DFT results

compound; system; functional; remark; thermochemical threshold at 0 K [eV]
the gas-phase dissociative ionization e⁻ + 1-C4F8 → C2F5 + C2F3⁺ + 2 e⁻; parent molecule: octafluoro-1-butene; r²SCAN-D4//ωB97X-D3(BJ); a ground state's spin is unsure; 13.95